Compound	Space group	System	Theory	Remark	Surface energy [J/m²]
Ta4Mo	I4/m	(100) surface, 18.2 Å film	LDA (VWN)	doubtful: it includes the strain energy of another functional's geometry	3.12
Co$_4$Ge$_6$Sr	#121	(001) face, slab thickness = 4.3 Å	SevenNet-0 (machine-learned potential)	-	0.83